Computed values

Rb2CaCd2Te4 (C2/m, monoclinic)
functional: DFT-r2SCAN
average of the 10 shortest interatomic distances from the Rb site: 3.927 angstrom